According to LAK on r2SCAN geometries, a Ga atom (bonded to 4 O; 2.57 Å from the defect) at interstitial H (charge +1; as a hydroxyl; nearest metals Zn at 2.4 Å, Zn at 2.4 Å, In at 2.5 Å, Ga at 2.6 Å and Ga at 2.9 Å) in InGaZnO4 (amorphous, quench rate = 3 K/ps) (remark: such values missed their lab check; a learned potential made the glass; includes a lasting rearrangement of the glass) has a ⁷¹Ga quadrupolar coupling constant C_Q of -13.9 MHz.
At the HSE06 on r2SCAN geometries level, a Ga atom (bonded to 6 O; to 5 O without the defect; 3.78 Å from the defect) at an O vacancy holding two H (charge 0; as two H on metals; the missing O was bonded to 3 Ga; nearest metals Ga at 1.7 Å, Ga at 1.9 Å, Ga at 2.1 Å, Ga at 2.9 Å and Ga at 3.2 Å) in am-Ga2O3 (remark: such values missed their lab check; a learned potential made the glass) shows a ⁷¹Ga quadrupolar coupling constant C_Q of 22.5 MHz.
At the r²SCAN level, a Ga atom (neighbours O at 1.82, 1.83 and 1.88 Å; H at 1.54 Å; nearest metal Ga at 2.95 Å; 1.54 Å from the defect) at an O vacancy holding one H (charge -1; as H on metal; the missing O was bonded to 1 In and 2 Ga; nearest metals Ga at 1.8 Å, Ga at 1.8 Å, In at 2.1 Å, Ga at 3.6 Å and Ga at 3.6 Å) in amorphous 2:3:1 indium-gallium-zinc oxide (remark: such values missed their lab check; a learned potential made the glass; it may ionize in a larger cell; metals trap two of the electrons, and in HSE06 such forms are almost never as stable as charge +1) shows a ⁷¹Ga quadrupolar coupling constant C_Q of -15.6 MHz and a quadrupole asymmetry parameter η of 0.77.
According to HSE06 on r2SCAN geometries, a Ga atom (bonded to 5 O; 3.95 Å from the defect) at an O vacancy holding one H (charge -1; as H on metal; the missing O was bonded to 2 In and 1 Zn; nearest metals In at 2.0 Å, Zn at 2.3 Å, In at 2.5 Å, Ga at 2.8 Å and Ga at 3.4 Å) in amorphous In-Ga-Zn oxide (In:Ga:Zn = 3:2:1) (remark: such values missed their lab check; a learned potential made the glass; it may ionize in a larger cell; metals trap two of the electrons, and in HSE06 such forms are almost never as stable as charge +1) has a ⁷¹Ga quadrupolar coupling constant C_Q of 15.1 MHz.
At the HSE06 on r2SCAN geometries level, a Ga atom (bonded to 5 O at 1.84 to 2.10 Å) in amorphous ternary oxide containing indium and gallium in a mole ratio of 1 to 1 (no defects, quench #2) (remark: such values missed their lab check; a learned potential made the glass; the sign means little, as η is near 1) shows a ⁷¹Ga quadrupolar coupling constant C_Q of -16.6 MHz.
According to LAK on r2SCAN geometries, a Ga atom (with a share of the trapped electrons; neighbours O at 1.84, 1.92 and 1.94 Å; nearest metal Ga at 2.47 Å; 1.61 Å from the defect) at an O vacancy (charge 0; the missing O was bonded to 3 Ga; nearest metals Ga at 1.6 Å, Ga at 1.6 Å, Ga at 2.4 Å, Ga at 3.2 Å and Zn at 3.4 Å) in amorphous In-Ga-Zn oxide (In:Ga:Zn = 1:2:1) (remark: such values missed their lab check; a learned potential made the glass; the sign means little, as η is near 1) has a ⁷¹Ga quadrupolar coupling constant C_Q of -20.0 MHz and a quadrupole asymmetry parameter η of 0.84.
At the r²SCAN level, a Ga atom (bonded to 4 O; 3.50 Å from the defect) at an O vacancy holding one H (charge -1; as H on metal; the missing O was bonded to 2 In and 1 Ga; nearest metals In at 1.4 Å, In at 1.8 Å, Ga at 2.3 Å, Zn at 3.4 Å and Zn at 3.4 Å) in amorphous In-Ga-Zn oxide (In:Ga:Zn = 1:3:2) (remark: such values missed their lab check; a learned potential made the glass; metals trap two of the electrons, and in HSE06 such forms are almost never as stable as charge +1) shows a ⁷¹Ga quadrupolar coupling constant C_Q of -15.0 MHz and a quadrupole asymmetry parameter η of 0.43.
According to r2SCAN with semicore states, a Ga atom (bonded to 4 O at 1.81 to 1.89 Å) (the higher in coupling of 2 such) in amorphous In-Ga-Zn oxide (In:Ga:Zn = 2:2:1) (defect-free, quenched sample 6) (remark: such values missed their lab check; a learned potential made the glass) has a ⁷¹Ga quadrupolar coupling constant C_Q of 23.4 MHz.